Relaxed structures from a DFT study of Al(iPr-amd)(C2H5)2 adsorbed on Al/Cu-terminated θ-CuAl2(101)

They can include metastable forms and reference structures, such as a clean host or a free molecule. Learned potentials proposed many of the starting structures, and made any amorphous part.

A slab (Al65C12Cu32H27N2), relaxed in rev-vdW-DF2 with the first 40 atoms held:
138
Lattice="14.366 0 0 -5.9777 13.0633 0 0 0 25" pbc="T T F"
Al 4.841 0.175 6
Al 9.481 1.808 6
Al -0.245 3.441 6
Al 4.395 5.074 6
Al 9.035 6.707 6
Al -0.691 8.339 6
Al 3.949 9.972 6
Al 8.589 11.605 6
Cu 0.677 1.055 6.348
Cu 5.317 2.688 6.348
Cu 9.958 4.321 6.348
Cu 0.232 5.954 6.348
Cu 4.872 7.587 6.348
Cu 9.512 9.22 6.348
Cu -0.214 10.852 6.348
Cu 4.426 12.485 6.348
Al 12.49 0.901 6.696
Al 2.764 2.534 6.696
Al 7.404 4.167 6.696
Al -2.322 5.8 6.696
Al 2.318 7.433 6.696
Al 6.958 9.066 6.696
Al -2.768 10.699 6.696
Al 1.872 12.332 6.696
Al 7.045 1.556 7.896
Al 11.685 3.189 7.896
Al 1.959 4.822 7.896
Al 6.599 6.455 7.896
Al -3.127 8.088 7.896
Al 1.513 9.721 7.896
Al 6.153 11.353 7.896
Al -3.573 12.986 7.896
Cu 4.492 1.402 8.244
Cu 9.132 3.035 8.244
Cu -0.594 4.668 8.244
Cu 4.046 6.301 8.244
Cu 8.686 7.934 8.244
Cu -1.04 9.567 8.244
Cu 3.6 11.2 8.244
Cu 8.24 12.833 8.244
Al 10.038 0.647 8.588
Al 0.315 2.279 8.584
Al 4.946 3.91 8.588
Al 9.584 5.543 8.58
Al -0.126 7.175 8.578
Al 4.517 8.805 8.598
Al 9.144 10.448 8.569
Al -0.585 12.076 8.587
Al -2.338 5.741 9.742
Al -2.794 10.656 9.746
Al 12.484 0.848 9.752
Al 2.745 2.484 9.768
Al 7.379 4.121 9.764
Al 2.301 7.391 9.755
Al 6.949 9.014 9.81
Al 1.848 12.29 9.759
Cu 3.632 0.098 10.148
Cu 8.276 1.728 10.148
Cu -1.444 3.352 10.149
Cu -1.885 8.254 10.127
Cu 7.393 11.51 10.146
Cu 3.197 5.004 10.151
Cu 7.838 6.65 10.191
Cu 2.737 9.911 10.153
Al 5.726 1.523 10.508
Al 10.382 3.114 10.501
Al 0.632 4.784 10.502
Al 9.94 8.059 10.501
Al 0.184 9.7 10.497
Al 4.853 11.317 10.487
Al -4.902 12.954 10.515
Al 5.3 6.461 10.57
Al 9.965 0.567 11.647
Al 4.897 3.857 11.612
Al 9.539 5.441 11.569
Al -0.201 7.122 11.64
Al 4.473 8.776 11.566
Al 0.242 2.213 11.66
Al 9.093 10.365 11.651
Al -0.668 12.014 11.659
Cu 7.428 0.352 12.036
Cu 12.087 1.95 12.038
Cu 2.354 3.61 12.031
Cu 7.001 5.281 12.027
Cu -2.712 6.866 12.002
Cu 1.908 8.518 12.026
Cu -3.19 11.782 12.038
Cu 6.604 10.118 12.066
Al 7.404 2.87 12.348
Al 12.051 4.468 12.326
Al 2.268 6.112 12.319
Al -2.672 9.408 12.291
Al 1.826 11.015 12.342
Al 6.514 12.612 12.321
Al 2.761 1.218 12.358
Al 6.984 7.762 12.899
H 10.016 7.152 13.825
H 3.912 11.344 13.786
H 5.018 5.593 14.15
H 3.978 7.836 14.435
N 8.137 7.515 14.528
Al 6.004 10.115 14.489
H 8.559 12.164 14.562
C 4.145 10.834 14.744
C 9.543 7.195 14.826
N 5.994 8.038 14.767
H 3.386 10.037 14.836
H 9.133 5.058 14.862
C 4.679 5.945 15.138
H -4.192 9.264 15.088
C 4.682 7.47 15.205
H 3.663 5.558 15.307
H 10.771 5.512 15.386
C 9.71 5.8 15.434
C 7.17 7.64 15.399
H 7.191 12.954 15.367
C 7.965 12.179 15.494
H -3.006 8.045 15.603
C 10.287 8.291 15.59
C 7.363 10.799 15.792
H 4.712 12.686 15.774
H 5.336 5.494 15.898
H 8.184 10.076 15.919
C 3.998 11.853 15.883
H 2.988 12.296 15.916
H -5.725 12.53 16.293
H 9.394 5.749 16.486
H 3.072 7.821 16.599
C 4.163 7.966 16.562
H 9.954 8.4 16.631
H 4.359 9.036 16.715
H 6.843 10.835 16.771
C 7.266 7.446 16.881
H 4.186 11.398 16.869
H 6.743 6.525 17.181
H 8.302 7.374 17.215
H 4.595 7.406 17.403
H 6.782 8.287 17.393

A slab (Al65C12Cu32H27N2), relaxed in rev-vdW-DF2 with the first 40 atoms held:
138
Lattice="14.366 0 0 -5.9777 13.0633 0 0 0 25" pbc="T T F"
Al 4.841 0.175 6
Al 9.481 1.808 6
Al -0.245 3.441 6
Al 4.395 5.074 6
Al 9.035 6.707 6
Al -0.691 8.339 6
Al 3.949 9.972 6
Al 8.589 11.605 6
Cu 0.677 1.055 6.348
Cu 5.317 2.688 6.348
Cu 9.958 4.321 6.348
Cu 0.232 5.954 6.348
Cu 4.872 7.587 6.348
Cu 9.512 9.22 6.348
Cu -0.214 10.852 6.348
Cu 4.426 12.485 6.348
Al 12.49 0.901 6.696
Al 2.764 2.534 6.696
Al 7.404 4.167 6.696
Al -2.322 5.8 6.696
Al 2.318 7.433 6.696
Al 6.958 9.066 6.696
Al -2.768 10.699 6.696
Al 1.872 12.332 6.696
Al 7.045 1.556 7.896
Al 11.685 3.189 7.896
Al 1.959 4.822 7.896
Al 6.599 6.455 7.896
Al -3.127 8.088 7.896
Al 1.513 9.721 7.896
Al 6.153 11.353 7.896
Al -3.573 12.986 7.896
Cu 4.492 1.402 8.244
Cu 9.132 3.035 8.244
Cu -0.594 4.668 8.244
Cu 4.046 6.301 8.244
Cu 8.686 7.934 8.244
Cu -1.04 9.567 8.244
Cu 3.6 11.2 8.244
Cu 8.24 12.833 8.244
Al 10.037 0.637 8.601
Al 0.318 2.283 8.576
Al 4.945 3.908 8.585
Al 9.586 5.541 8.588
Al -0.13 7.177 8.582
Al 4.497 8.81 8.585
Al 9.127 10.452 8.581
Al -0.575 12.074 8.577
Al -2.331 5.759 9.743
Al 6.939 9.01 9.733
Al -2.785 10.648 9.736
Al 12.467 0.881 9.762
Al 2.746 2.488 9.757
Al 7.384 4.112 9.764
Al 2.299 7.378 9.769
Al 1.848 12.286 9.753
Cu 3.648 0.094 10.135
Cu -1.442 3.361 10.137
Cu 3.184 4.992 10.149
Cu 7.822 6.62 10.143
Cu -1.89 8.255 10.142
Cu 2.747 9.893 10.146
Cu 8.279 1.736 10.162
Cu 7.385 11.582 10.238
Al 5.723 1.522 10.498
Al 10.372 3.171 10.482
Al 0.632 4.792 10.514
Al 5.27 6.412 10.507
Al 9.938 8.004 10.495
Al 0.187 9.684 10.5
Al -4.871 12.974 10.499
Al 4.841 11.341 10.556
Al 9.131 10.341 11.51
Al 10.012 0.594 11.615
Al 9.516 5.481 11.642
Al 4.425 8.74 11.64
Al -0.637 12.018 11.64
Al 0.239 2.211 11.654
Al 4.861 3.834 11.657
Al -0.211 7.108 11.662
Cu 7.454 0.345 12.034
Cu 12.083 2.019 12.045
Cu 2.339 3.611 12.038
Cu 6.977 5.227 12.029
Cu -2.73 6.868 12.036
Cu 1.896 8.506 12.033
Cu 6.557 10.095 11.972
Cu -3.149 11.771 12.007
Al 2.821 1.229 12.327
Al 12.064 4.487 12.313
Al 6.926 7.711 12.349
Al -2.741 9.379 12.322
Al 1.848 11.01 12.311
Al 7.349 2.833 12.354
Al 2.311 6.114 12.359
Al 6.725 12.776 12.506
H 9.394 3.146 13.578
H -5.305 11.975 13.63
N 7.171 12.32 14.347
Al 11.393 1.868 14.487
H 0.081 3.246 14.534
C 9.642 2.864 14.624
H 8.106 9.772 14.617
H 3.792 10.753 14.635
C 8.575 11.913 14.627
H -4.542 10.172 14.821
H 9.059 0.122 14.875
H 8.801 2.238 14.968
H -1.072 4.504 14.997
N 5.113 13.051 15.042
H 0.867 0.875 15.07
H 10.563 4.791 15.148
C 8.802 10.472 15.103
C 6.19 12.29 15.268
C -0.571 3.588 15.358
H 8.805 4.759 15.374
C 9.722 4.148 15.461
H -3.982 12.646 15.543
C -5.045 12.927 15.496
H 2.344 11.095 15.604
C 3.436 11.219 15.568
C 3.774 12.713 15.596
C 12.791 2.512 15.773
H 13.328 1.631 16.16
H 0.094 3.897 16.184
H 8.718 10.358 16.191
H 6.32 10.381 16.279
H 3.855 10.656 16.413
H 9.87 3.926 16.529
C 6.327 11.455 16.514
H -5.431 12.961 16.526
H 12.189 2.886 16.625
C 9.467 0.291 16.96
H 9.713 1.361 16.955
H 7.284 11.681 17
H 8.397 0.19 17.198
H 5.533 11.674 17.228
H 4.058 12.88 17.774

A slab (Al65C12Cu32H27N2), relaxed in rev-vdW-DF2 with the first 40 atoms held:
138
Lattice="14.366 0 0 -5.9777 13.0633 0 0 0 25" pbc="T T F"
Al 4.841 0.175 6
Al 9.481 1.808 6
Al -0.245 3.441 6
Al 4.395 5.074 6
Al 9.035 6.707 6
Al -0.691 8.339 6
Al 3.949 9.972 6
Al 8.589 11.605 6
Cu 0.677 1.055 6.348
Cu 5.317 2.688 6.348
Cu 9.958 4.321 6.348
Cu 0.232 5.954 6.348
Cu 4.872 7.587 6.348
Cu 9.512 9.22 6.348
Cu -0.214 10.852 6.348
Cu 4.426 12.485 6.348
Al 12.49 0.901 6.696
Al 2.764 2.534 6.696
Al 7.404 4.167 6.696
Al -2.322 5.8 6.696
Al 2.318 7.433 6.696
Al 6.958 9.066 6.696
Al -2.768 10.699 6.696
Al 1.872 12.332 6.696
Al 7.045 1.556 7.896
Al 11.685 3.189 7.896
Al 1.959 4.822 7.896
Al 6.599 6.455 7.896
Al -3.127 8.088 7.896
Al 1.513 9.721 7.896
Al 6.153 11.353 7.896
Al -3.573 12.986 7.896
Cu 4.492 1.402 8.244
Cu 9.132 3.035 8.244
Cu -0.594 4.668 8.244
Cu 4.046 6.301 8.244
Cu 8.686 7.934 8.244
Cu -1.04 9.567 8.244
Cu 3.6 11.2 8.244
Cu 8.24 12.833 8.244
Al 10.031 0.637 8.595
Al 0.318 2.282 8.577
Al 4.946 3.909 8.585
Al 9.588 5.541 8.588
Al -0.13 7.177 8.581
Al 4.5 8.811 8.585
Al 9.129 10.452 8.581
Al -0.574 12.074 8.577
Al 12.461 0.875 9.748
Al -2.331 5.756 9.746
Al 6.941 9.01 9.736
Al -2.784 10.648 9.735
Al 2.746 2.488 9.76
Al 7.383 4.113 9.763
Al 2.3 7.379 9.768
Al 1.848 12.285 9.752
Cu 3.65 0.094 10.135
Cu -1.441 3.357 10.136
Cu 7.824 6.619 10.144
Cu -1.889 8.254 10.142
Cu 2.749 9.893 10.145
Cu 8.28 1.735 10.162
Cu 3.184 4.991 10.15
Cu 7.389 11.581 10.236
Al 5.725 1.522 10.498
Al 10.37 3.172 10.483
Al 0.631 4.793 10.513
Al 5.271 6.412 10.509
Al 9.939 8 10.497
Al 0.189 9.684 10.499
Al -4.868 12.976 10.499
Al 4.845 11.344 10.556
Al 9.136 10.34 11.509
Al 10.016 0.588 11.617
Al 9.517 5.477 11.648
Al 4.43 8.744 11.638
Al -0.633 12.017 11.639
Al 0.239 2.213 11.662
Al 4.862 3.834 11.658
Al -0.208 7.11 11.66
Cu 7.457 0.345 12.034
Cu 12.079 2.003 12.025
Cu 2.336 3.611 12.041
Cu 6.978 5.228 12.031
Cu -2.728 6.867 12.037
Cu 1.899 8.507 12.031
Cu 6.563 10.103 11.976
Cu -3.145 11.771 12.005
Al 2.829 1.231 12.329
Al 12.07 4.483 12.314
Al 6.928 7.715 12.349
Al -2.733 9.38 12.318
Al 1.854 11.011 12.31
Al 7.354 2.836 12.35
Al 2.311 6.114 12.359
Al 6.812 12.786 12.519
H 9.381 3.132 13.647
H -5.207 12.008 13.668
N 7.259 12.338 14.369
Al 11.396 1.827 14.463
H 8.175 9.779 14.581
H 3.922 10.706 14.576
C 9.645 2.802 14.675
C 8.659 11.917 14.655
H -4.472 10.163 14.806
H 9.127 0.05 14.861
H 8.812 2.152 14.993
H -0.485 2.348 15.047
C 8.872 10.461 15.09
N 5.181 13.025 15.056
H 0.975 0.856 15.164
H 10.525 4.728 15.259
C 6.271 12.279 15.279
H -1.542 3.706 15.366
C 12.913 2.611 15.505
H 8.779 4.63 15.545
H 2.45 10.993 15.528
C 3.54 11.142 15.513
C 9.716 4.046 15.57
H -3.916 12.596 15.645
C 3.841 12.642 15.582
C -4.972 12.899 15.569
H 6.378 10.347 16.244
H 8.782 10.315 16.174
H 3.957 10.569 16.352
C 6.4 11.414 16.507
H 9.909 3.78 16.622
H -5.391 12.921 16.586
C 9.495 0.18 16.955
H 9.708 1.257 16.977
C 12.915 2.279 17.003
H 7.359 11.613 16.999
H 8.425 0.041 17.172
H 12.982 1.194 17.184
H 5.607 11.626 17.225
H 11.991 2.624 17.496
H -0.607 2.746 17.539
H 4.087 12.77 17.767

A slab (Al65C12Cu32H27N2), relaxed in rev-vdW-DF2 with the first 40 atoms held:
138
Lattice="14.366 0 0 -5.9777 13.0633 0 0 0 25" pbc="T T F"
Al 4.841 0.175 6
Al 9.481 1.808 6
Al -0.245 3.441 6
Al 4.395 5.074 6
Al 9.035 6.707 6
Al -0.691 8.339 6
Al 3.949 9.972 6
Al 8.589 11.605 6
Cu 0.677 1.055 6.348
Cu 5.317 2.688 6.348
Cu 9.958 4.321 6.348
Cu 0.232 5.954 6.348
Cu 4.872 7.587 6.348
Cu 9.512 9.22 6.348
Cu -0.214 10.852 6.348
Cu 4.426 12.485 6.348
Al 12.49 0.901 6.696
Al 2.764 2.534 6.696
Al 7.404 4.167 6.696
Al -2.322 5.8 6.696
Al 2.318 7.433 6.696
Al 6.958 9.066 6.696
Al -2.768 10.699 6.696
Al 1.872 12.332 6.696
Al 7.045 1.556 7.896
Al 11.685 3.189 7.896
Al 1.959 4.822 7.896
Al 6.599 6.455 7.896
Al -3.127 8.088 7.896
Al 1.513 9.721 7.896
Al 6.153 11.353 7.896
Al -3.573 12.986 7.896
Cu 4.492 1.402 8.244
Cu 9.132 3.035 8.244
Cu -0.594 4.668 8.244
Cu 4.046 6.301 8.244
Cu 8.686 7.934 8.244
Cu -1.04 9.567 8.244
Cu 3.6 11.2 8.244
Cu 8.24 12.833 8.244
Al 10.036 0.646 8.579
Al 0.308 2.277 8.584
Al 4.939 3.911 8.582
Al 9.576 5.553 8.596
Al -0.128 7.174 8.579
Al 4.516 8.8 8.602
Al 9.145 10.451 8.567
Al -0.58 12.076 8.584
Al 7.385 4.106 9.73
Al -2.789 10.656 9.732
Al 12.472 0.854 9.751
Al 2.739 2.483 9.758
Al -2.34 5.747 9.758
Al 2.294 7.383 9.762
Al 6.947 9.034 9.773
Al 1.854 12.281 9.752
Cu 3.633 0.095 10.141
Cu 8.282 1.715 10.141
Cu -1.884 8.253 10.133
Cu 2.741 9.899 10.142
Cu 7.385 11.528 10.141
Cu -1.452 3.359 10.152
Cu 3.186 5 10.151
Cu 7.825 6.678 10.224
Al 5.73 1.494 10.492
Al 10.361 3.148 10.512
Al 0.629 4.787 10.505
Al 5.273 6.438 10.537
Al 9.947 8.054 10.499
Al 0.189 9.693 10.496
Al 4.858 11.302 10.501
Al -4.899 12.963 10.509
Al 9.962 0.558 11.64
Al 4.886 3.817 11.583
Al 9.537 5.484 11.638
Al -0.205 7.12 11.644
Al 4.439 8.782 11.598
Al 9.108 10.372 11.577
Al 0.239 2.212 11.654
Al -0.665 12.004 11.656
Cu 7.431 0.331 12.031
Cu 12.073 1.965 12.033
Cu 2.345 3.61 12.028
Cu 7.004 5.21 11.953
Cu -2.719 6.877 12.03
Cu 1.902 8.516 12.031
Cu -3.18 11.782 12.021
Cu 6.636 10.119 12.067
Al 2.78 1.224 12.345
Al 7.397 2.822 12.32
Al 12.034 4.476 12.347
Al 2.275 6.116 12.333
Al -2.688 9.409 12.304
Al 1.85 11.011 12.327
Al 6.485 12.63 12.32
Al 6.728 7.739 12.686
H -5.607 12.45 13.896
H 6.825 5.461 13.987
H 4.293 5.627 14.442
H 9.225 7.788 14.407
Al 7.879 10.086 14.388
N 6.367 7.364 14.576
H -4.115 9.187 14.647
H 3.651 10.106 14.659
H 5.182 4.146 14.848
C 8.433 11.976 14.844
C 6.407 5.918 14.92
C 9.275 8.753 14.941
C 5.063 5.21 15.111
H 5.695 11.534 15.111
H 7.574 12.585 15.184
N 6.217 9.568 15.26
C 5.879 8.29 15.431
H -3.897 11.522 15.527
C 3.899 10.568 15.628
H 3.447 11.571 15.641
H 8.426 5.948 15.73
C 5.416 10.705 15.787
C -4.775 12.105 15.848
H 1.535 0.089 15.957
C 7.432 5.563 15.995
H 7.498 4.467 16.076
H 4.686 5.251 16.141
H 3.979 7.573 16.165
H 3.417 9.981 16.421
C 9.274 8.528 16.462
C 4.964 7.871 16.556
H 10.022 7.779 16.777
H 8.296 8.179 16.83
H -5.056 11.749 16.851
H 7.167 5.955 16.988
H 9.504 9.459 17.003
H 5.386 7.008 17.081
C 5.845 11.136 17.193
H 6.934 11.272 17.244
H 4.832 8.673 17.283
H 5.369 12.096 17.446
H 5.557 10.406 17.963
